Computed values

compound; system; functional; remark; result
SiO2 on Si(001) under 1.5% biaxial tension; "Si atom (bonded to 1 H at 1.46 Å, 1 O at 1.64 Å and 2 Si at 2.35 to 2.36 Å; 0.7 Å into the Si from the interface) in a stack"; r2SCAN ΔSCF on HSE06 geometries; "atoms' shifts narrowly missed their lab check; one small model of the interface; the frozen core made Si's shifts 12% too large in test molecules"; core-level Si 2p binding-energy shift (relative to the mean line inside the Si) 0.96 eV
Si; defect pair of a C interstitial and substitutional Bi (C_i–Bi_Si), charge +1, atom: Si with 1 C at 1.77 Å, 2 Si at 2.31 Å and 1 Bi at 2.76 Å, 1.8 Å from the defect; HSE06 ΔSCF on r2SCAN geometries; "such values missed their lab check; one k-point can split like atoms by about 0.3 eV; the frozen core may make Si's shifts 10 to 20% too large"; core-level Si 2p binding-energy shift (relative to the perfect crystal) 0.73 eV